First-principles data

single Sc adatom on a free-standing pristine 1T-HfSe2 monolayer, at the transition state for passing through
functional: r²SCAN+rVV10
remark: the spin state depends on the k-mesh
Hirshfeld-partitioned spin magnetization on Sc: 0.39 μB
total magnetic moment: 3 μB